First-principles data

| Compound | Space group | Case | Method | Remark | Result |
|---|---|---|---|---|---|
| LiInAuSn | F-43m | - | r²SCAN+D3(BJ) | - | average DOS within approximately ±0.2 eV of the Fermi level 0.420 states/eV per atom; mean Fermi velocity ⟨vF⟩ 9.250 10⁵ m/s |
| SnZnO3 | R3m, no. 160 | (0001) biaxial strain, ε∥ = +2.4%, ε⊥ = 0 | LDA | without LO-TO splitting | ω_max(Γ) 556 cm⁻¹ |
| Cd4SeTe3 | R3m, no. 160 | pressurized to 2 GPa | PET-OMat-S+D3(BJ) (machine-learned potential) | - | atomic volume 31.7 Å3/atom |
| Nb3CS2 | P-3m1, no. 164 | pressurized to 6 GPa | GGA-PBEsol | - | relative volume change -2.878 % |
| W2Mo2S5Se3 | Pm | +2.4% uniaxial strain along [100], other dimensions held | HSE06@PBE | - | calculated minimum direct energy gap 1.792 eV |
| Ga2GeSiO7 | Cm, no. 8 | - | LDA | - | calculated minimum direct energy gap 2.644 eV |
| CrKF3 | C2/m, no. 12 | -0.8% (001) biaxial strain | GGA-PBE | - | longest F bond length in the first coordination shell 2.021 Å; strain perpendicular to the (001) plane 0.927 % |
| zinc-blende AlP | F-43m | +1.6% biaxial strain in the (110) plane, other dimensions held | GLLB-SC | - | harmonic average of the effective mass of holes over crystal directions 0.385 m_e |
| AgCuCr2O4 | C2/m | - | LDA | doubtful | me* 0.91 m_e |
| GaIn3P4 | Cm, no. 8 | +1% (100) biaxial strain | GGA-PBE | - | atomic volume 25.4 Å3/atom |
| InSc3Y2N6 | C2/m, no. 12 | - | PBE0 | - | calculated band gap 2.50 eV |
| VMgAsO6 | Cm, no. 8 | - | PBE0 | - | calculated minimum direct energy gap 4.651 eV |